First-principles data

When Cu as a dilute alloying solute in MoSi (space group P4/nmm) is calculated with r2SCAN meta-GGA, the heat of solution of Cu is 1.33 eV, the heat of solution of Cu at saturation is 1.33 eV, the change of volume by one atom of Cu is -0.1 Å³ and the excess of the heat at saturation over that from the element is 0.00 eV.
We ran r2SCAN meta-GGA on Sn3Ti16CuO40 (space group P1) and found that its volume is 11 Å³ per atom.
We ran HSE06 hybrid DFT on Y3SbO6 (space group R-3) and found that its calculated least direct gap is 3.13 eV and its calculated band gap with spin-orbit coupling is 3.05 eV.
When cubic BaZrO3 (space group Pm-3m) (put: acceptor, on: cation, density: 19, kelvin: 700, level: hse06-edges) is calculated with py-sc-fermi, on r2SCAN's energies with HSE06's band edges, the log10 of the free holes per cm³ at 700 K is 13.5 and the Fermi level at 700 K, above the valence-band top is 1.07 eV.
When the (11-23) surface of Mg9Si5 (space group P63/m) is calculated with r2SCAN meta-GGA (remark: on (11−23), C next to Mg, H to Mg and Si), the barrier to splitting adsorbed CH4 in r2SCAN is 1.12 eV, the barrier to splitting gaseous CH4 in r2SCAN is 1.047 eV and the transition-state energy for splitting CH4 in r2SCAN is 1.05 eV.
We ran r2SCAN meta-GGA on interstitial Fe in Co7W (space group P-6m2) and found that its change of the cell's net moment with one Fe atom added is 12.28 μB.
When Mg3Si2Se6(0001) (space group P-31c) (slab: large) is calculated with the study of adsorption in HSE06+D4 (starting from r2SCAN+rVV10's structures), the adsorption energy of CO by HSE06+D4 is -0.63 eV.
When MoMn16Si15O48 (space group P1) is calculated with r2SCAN+U, the density is 3.88 g/cm³ and the energy above competing phases is 22 meV/atom.
When NiCaBN (space group P4/nmm) is calculated with DFT (PBEsol), the energy of formation is -0.9 eV per atom.
When GdBaO3 (space group R-3c) is calculated with r2SCAN meta-GGA, the density is 6.80 g/cm³, the energy above competing phases is 122 meV/atom, the cohesive energy is 5.86 eV/atom and the states at Fermi level is 0.28 per eV per atom.
We ran r2SCAN+rVV10 on Zn2Eu2P3 (space group C2/m) and found that its bulk modulus is 70 GPa.
When the (110) surface of Zr2TcCo (space group Fm-3m) is calculated with r2SCAN meta-GGA, the work function is 4.2 eV.
When Ag2La (space group Imma) is calculated with r2SCAN meta-GGA, the bulk modulus is 61 GPa.
When In2TeSe2 (space group I41md) is calculated with G0W0 with spin-orbit coupling, the calculated band gap is 2.5 eV.
When AgGa2AsSe2 (space group I-4m2) is calculated with DD-r2SCANH with spin-orbit coupling, the calculated band gap is 0.8 eV.
We ran r2SCAN meta-GGA on a dilute Mn solute in ε-Ag3Sn (space group Pmmn) and found that its heat of solution of Mn is 0.08 eV, its heat of solution of Mn at saturation is 0.19 eV, its change of volume by one atom of Mn is -1.3 Å³ and its binding energy of Mn with a vacancy is 0.01 eV.